Calculated properties

| compound | symmetry | case | theory | remark | avg. transverse strain εT [%] |
|---|---|---|---|---|---|
| HfTaMoC3 | P-3m1 | [11-20] axis strained uniaxially by -2.25% | r2SCAN | - | 0.536 |
| C14 ZrMn2 | - | [11-20] axis strained uniaxially by +1.5% | PBEsol | - | -0.611 |
| Hf2Ta3C5 | R-3m | [1-100] axis strained uniaxially by +0.5% | PBEsol | - | -0.108 |
| β-tridymite silica | P6_3/mmc | [1-100] axis strained uniaxially by -2% | PBEsol | - | 0.667 |
| ZrMoC2 | P4/mmm | +0.75% uniaxial strain along [001] | PBEsol | - | -0.121 |
| W6PdZn | P4/mmm | [110] axis strained uniaxially by -2.4% | PBE | - | 0.996 |
| hexagonal tungsten trioxide | P6/mmm | [0001] axis strained uniaxially by +0.8% | PBEsol | - | -0.052 |
| CuInSe2 (copper indium diselenide) | R3m | [11-20] axis strained uniaxially by -1% | PBEsol | - | 0.347 |
| rutile titanium dioxide | P4_2/mnm | [001] axis strained uniaxially by -2.4% | PBE | - | 0.819 |
| SnSi5C6 | P3m1 | [1-100] axis strained uniaxially by -1% | PBEsol | - | 0.166 |
| FeSe (iron selenide) | P6_3/mmc | [1-100] axis strained uniaxially by +0.75% | PBEsol | - | -0.237 |
| Cs2PdI2F4 | C2/m | [010] axis strained uniaxially by +0.5% | PBE | doubtful: the cell may not be fully relaxed | -0.148 |
| InGaAl2N4 | P3m1 | [1-100] axis strained uniaxially by -1% | PBEsol | - | 0.256 |
| Zr3TiZn8 | R3m | [0001] axis strained uniaxially by +2.25% | r2SCAN | - | -0.605 |
| Na2PF | P3 | [0001] axis strained uniaxially by -0.75% | PBEsol | - | 0.283 |
| SnSi6C7 | R3m | [0001] axis strained uniaxially by +1.2% | PBEsol | - | -0.128 |
| V2Sn2S7Se | P3m1 | [11-20] axis strained uniaxially by +1% | PBE+D3(BJ) | - | -0.360 |
| CoFe | P-6m2 | [0001] axis strained uniaxially by +2% | PBE | doubtful | -0.421 |
| InGa3Se4 | P3m1 | [11-20] axis strained uniaxially by -1.5% | PBE+D3(BJ) | - | 0.369 |
| NiAgCu2 | I-4m2 | +2.4% uniaxial strain along [110] | r2SCAN | - | -0.866 |
| akimotoite (MgSiO3) | R-3 | +1% uniaxial strain along [0001] | PBEsol | - | -0.128 |
| LaRhAs | I4_1md | [110] axis strained uniaxially by +3% | r2SCAN | - | -0.941 |
| TiTaW2 | P-3m1 | [11-20] axis strained uniaxially by +1% | PBEsol | - | -0.345 |
| NbAl5 | P6_322 | [0001] axis strained uniaxially by +0.8% | PBE | - | -0.277 |
| Fe3TeO6 | R3 | [0001] axis strained uniaxially by -0.75% | PBE | - | 0.280 |
| GaAl2PAs2 | P3m1 | -1% uniaxial strain along [0001] | PBEsol | - | 0.210 |
| Hf2CN | R-3m | [100] axis strained uniaxially by +1% | PBE | - | -0.212 |
| InAlO3 | R32 | [1-100] axis strained uniaxially by +3% | PBEsol | - | -0.934 |
| Ag8Cu7Al | P3m1 | -0.75% uniaxial strain along [11-20] | PBE | - | 0.281 |
| YAlGa2N4 | I-4 | [001] axis strained uniaxially by -1.6% | r2SCAN | - | 0.645 |
| KSrCO3F | P-6m2 | -0.75% uniaxial strain along [0001] | PBEsol | - | 0.108 |
| SnC (tin carbide) | P6_3mc | [1-100] axis strained uniaxially by +1.5% | PBEsol | - | -0.313 |